Q: What does r2SCAN+rVV10 give for C14H20BClFeOSn (P-1)?
A: The effective mass of electrons is 4.10 m₀.

Task: estimate the r2SCAN+rVV10 result for Sr8AuP5 (I-4).
Answer: effective mass of holes in the a–b plane 1.4 m₀ and m_h* along c 2.4 m₀

Q: What does r2SCAN give for ScZr2Zn2 (Cmcm, orthorhombic)?
A: The resistivity × MFP, worst axis is 46.2 ×10⁻¹⁶ Ω m².

Task: estimate the r2SCAN result for TiTc4Al (Cmmm, orthorhombic).
Answer: small-sphere absorption in water over the 400–700 nm range 5.4 μm²/μm³ and small-sphere absorption in water over the 700–1350 nm range 2.7 μm²/μm³